Calculated properties

r²SCAN predicts that Fe3Co3Rh2 (No. 38) has a K_0 of 203 GPa.
GGA-PBEsol gives Mo2CrB2 (No. 127) a K_0 of 325 GPa.
r²SCAN+U gives Mo2NF3 (No. 38) a K_0 of 132 GPa.
r²SCAN gives chalcopyrite zinc silicon nitride a K_0 of 217 GPa.
r²SCAN+U+rVV10 gives Fe2O3·2H2O (No. 5) a K_0 of 65 GPa.
r²SCAN predicts that CaBi2SnO8 (C2/m) has a K_0 of 146 GPa.
r²SCAN gives CoSnO3 (R3c) a K_0 of 194 GPa.
r²SCAN predicts that manganese disilicide (No. 70) has a K_0 of 169 GPa.
r²SCAN predicts that TiRuO4 (No. 88) has a K_0 of 252 GPa.
r²SCAN+rVV10 gives CaMgTe2 (No. 166) a K_0 of 46 GPa.
r²SCAN gives Ni5Zn (No. 59) a K_0 of 198 GPa.
r²SCAN+rVV10 gives Ba2TeF2 (No. 139) a K_0 of 45 GPa.
r²SCAN gives NiPd2Se (No. 63) a K_0 of 127 GPa.
r²SCAN+rVV10 gives Re3HSe4 (No. 2) a K_0 of 36 GPa.
r²SCAN predicts that hafnia (No. 137) has a K_0 of 201 GPa. When HfO2 (PbCl2 type, Pnma) is measured, the bulk modulus is 340 GPa.
r²SCAN predicts that antiperovskite Mg3AsN (Pm-3m) has a K_0 of 95 GPa.
r²SCAN+rVV10 gives ScZrO2N (No. 73) a K_0 of 199 GPa.
r²SCAN predicts that MoPd5Te (No. 123) has a K_0 of 138 GPa.
r²SCAN predicts that Rb3Y2(AsO4)3 (No. 15) has a K_0 of 76 GPa.
r²SCAN predicts that La4CoFeTi2Ge2N6 (No. 115) has a K_0 of 110 GPa.
r²SCAN gives TaCo6Ni (No. 123) a K_0 of 227 GPa.
r²SCAN predicts that V4Fe8Ga3Si (No. 221) has a K_0 of 158 GPa.
r²SCAN gives CeMgScN3 (No. 44) a K_0 of 148 GPa.
r²SCAN gives CuCoCr3Te6 (No. 149) a K_0 of 62 GPa.
GGA-PBEsol predicts that Ta2ReC2 (No. 139) has a K_0 of 327 GPa.
r²SCAN+U predicts that Sr3Ni2O6 (No. 167) has a K_0 of 128 GPa.
r²SCAN predicts that AgSbS2 (Fd-3m) has a K_0 of 70 GPa.
r²SCAN predicts that Nb12Mn3Fe (No. 202) has a K_0 of 162 GPa.
r²SCAN+rVV10 predicts that Ca3LaAs3 (R3c) has a K_0 of 52 GPa.
r²SCAN+rVV10 predicts that LiSrAs (No. 62) has a K_0 of 43 GPa.
r²SCAN predicts that D019 Fe3Ge has a K_0 of 143 GPa.
r²SCAN predicts that Ti5VCrBi (No. 38) has a K_0 of 100 GPa.